DFT results

Calculations on Ag on Si's site in 4H-SiC (P63mc) (4H polytype, hexagonal (h) Si site, charge -1, 2 unpaired electrons) with PBEsol (partly with r2SCAN force constants) + T-matrix (remark: not checked against measurements; the defect's scattering is probably a little low; a charged defect's resonance can depend on the cell's size; leaves out scattering by the defect's spin or reorientation; rough, as its electronic state depends on the k-points; the force constants are rough; sensitive to a small gap between the defect's levels) yield a lowest resonant phonon-scattering frequency, sharp or broad, from the scattering phase shifts of 3.2 THz.

With PBEsol (partly with r2SCAN force constants) + T-matrix, we obtain for Cl$_{\mathrm{C}}$ in cubic diamond (carbon) (charge state +1) (remark: not checked against measurements; from a small supercell, whose images affect the defect strongly; the force constants are rough) a lowest resonant phonon-scattering frequency, sharp or broad, from the scattering phase shifts of 10 THz.

Calculations on Mg$_{\mathrm{B}}$ in zinc blende boron nitride (charge state -1) with r2SCAN + T-matrix (remark: not checked against measurements; the defect's scattering is probably a little low; a charged defect's resonance can depend on the cell's size) yield a lowest resonant phonon-scattering frequency, sharp or broad, from the scattering phase shifts of 9.6 THz.